DFT results

Q: What does ωB97X-D3(BJ) give for gaseous MgMe(OH) (name: hydroxo(methyl)magnesium)?
A: The R_Mg–C is 2.073 Å, the R_Mg–O is 1.770 Å and the θ(C–Mg–O) is 180 degrees.

Q: What does PBE0-D3(BJ) give for gaseous Mg(CF3)2?
A: The Mg-C bond length (central atom to ligand) is 2.140 Å, the partial charge on the central Mg from IAO population analysis is 1.41 e and the Q_Bader of the central Mg is 1.61 e.

Q: What does PBE0-D3(BJ) give for gaseous MgCp(OSiMe3)?
A: The Mg-C bond length (central atom to ligand) is 2.298 Å, the Mg-O bond length (central atom to ligand) is 1.790 Å, the partial charge on the central Mg from IAO population analysis is 1.76 e and the Q_Bader of the central Mg is 1.73 e.

Q: What does ωB97X-D3(BJ) give for gaseous MgEtCl (name: chloro(ethyl)magnesium)?
A: The Mg–C distance (center to ligand) is 2.079 Å, the R_Mg–Cl is 2.192 Å and the θ(C–Mg–Cl) is 179 degrees.